Simulation summary

Calculations on AuAsS (space group No. 29) with HSE06 with spin-orbit coupling yield a spin splitting at the conduction edge in HSE06 of 56 meV, a band gap with spin-orbit coupling in HSE06 of 0.75 eV, a spin splitting at the valence edge in HSE06 of 31 meV, an excess of the least direct gap over the band gap with spin-orbit coupling in HSE06 of 0.30 eV and a valley splitting of the valence edge in HSE06 of 31 meV.

Calculations on KCu2NbS4 (space group No. 40) with HSE06 with spin-orbit coupling yield a spin splitting at the conduction edge in HSE06 of 0.000 meV, a band gap with spin-orbit coupling in HSE06 of 2.73 eV, a spin splitting at the valence edge in HSE06 of 0.000 meV, a linear coefficient of the valence edge's spin splitting in HSE06 of 0.02 eV Å, an excess of the least direct gap over the band gap with spin-orbit coupling in HSE06 of 0.03 eV and a valley splitting of the valence edge in HSE06 of 0.000 meV.

Calculations on Ca3AlSbO7 (space group No. 107) with HSE06 with spin-orbit coupling yield a spin splitting at the conduction edge in HSE06 of 0.000 meV, a band gap with spin-orbit coupling in HSE06 of 3.74 eV, a spin splitting at the valence edge in HSE06 of 0.000 meV, a Rashba coefficient of the valence edge in HSE06 of 0.00 eV Å, a Rashba coefficient of the conduction edge in HSE06 of 0.0249 eV Å and an excess of the least direct gap over the band gap with spin-orbit coupling in HSE06 of 0.60 eV.

Calculations on Ga5As3Te3 (space group No. 8) with HSE06 with spin-orbit coupling yield a spin splitting at the conduction edge in HSE06 of 14 meV, a linear coefficient of the conduction edge's spin splitting in HSE06 of 1.003 eV Å, a share of Rashba's pattern in the conduction edge's spins in HSE06 of 14 %, a share of the conduction edge's spins on one axis in HSE06 of 65 %, an overall share of the conduction edge's spins on one axis in HSE06 of 59 % and a valley splitting of the valence edge in HSE06 of 0.000 meV.

With HSE06 with spin-orbit coupling, we obtain for NaFeAlH6 (space group No. 149) a spin splitting at the conduction edge in HSE06 of 39 meV, a band gap with spin-orbit coupling in HSE06 of 3.43 eV, a spin splitting at the valence edge in HSE06 of 106 meV, an excess of the least direct gap over the band gap with spin-orbit coupling in HSE06 of 0.00 eV and a valley splitting of the valence edge in HSE06 of 106 meV.